(11-20)-oriented rhombohedral N<sub>4</sub>Zr<sub>3</sub> surface (R-3m, rhombohedral), 5.1 Å film; PBEsol; surface energy per unit area: 2.36 J m⁻²
(101)-oriented tetragonal AgBiOSe surface (P4/nmm, tetragonal), 11.0 Å film; PBEsol; surface energy per unit area: 0.67 J m⁻²
Co3Zn2Ge2 (R-3m), (0001) surface, 12.9 Å film; MACE-MPA-0 (machine-learned potential); surface energy per unit area: 1.36 J m⁻²
Fe7Pt6 (R-3m), (10-11) surface, 12.2 Å film; MEAM (force field); surface energy per unit area: 2.46 J m⁻²
InGaAl3P5 (Imm2), (100) surface, 7.8 Å film; optB88-vdW (remark: doubtful: it includes the strain energy of another functional's geometry); surface energy per unit area: 0.99 J m⁻²
(100)-oriented tetragonal MoNb<sub>8</sub> surface (I4/mmm, tetragonal), 9.8 Å film; r2SCAN+SOC (remark: doubtful: it includes the strain energy of another functional's geometry); surface energy per unit area: 2.49 J m⁻²
(101)-oriented tetragonal Ge<sub>3</sub>La<sub>2</sub>O<sub>2</sub>Sc<sub>4</sub> surface (I4/mmm, tetragonal), 4.2 Å film; MACE-MPA-0 (machine-learned potential); surface energy per unit area: 1.03 J m⁻²
(110)-oriented tetragonal Sn<sub>3</sub>Te surface (P4/mmm, tetragonal), 9.2 Å film; r2SCAN; surface energy per unit area: 0.34 J m⁻²
(110)-oriented tetragonal CdSe<sub>4</sub>Sn<sub>3</sub> surface (P4/mmm, tetragonal), 5.9 Å film; BLYP (remark: doubtful: it includes the strain energy of another functional's geometry); surface energy per unit area: 0.06 J m⁻²
(110)-oriented orthorhombic CTeY<sub>3</sub> surface (Cmcm, orthorhombic), 14.6 Å film; HISS (remark: doubtful: it includes the strain energy of another functional's geometry); surface energy per unit area: 1.14 J m⁻²
(11-20)-oriented rhombohedral CHf<sub>2</sub>Sb surface (R-3m, rhombohedral), 10.1 Å film; SOGGA (remark: doubtful: it includes the strain energy of another functional's geometry); surface energy per unit area: 2.08 J m⁻²
(110)-oriented half-Heusler AsHfRh surface, 10.6 Å film; LDA (remark: doubtful: it includes the strain energy of another functional's geometry); surface energy per unit area: 2.05 J m⁻²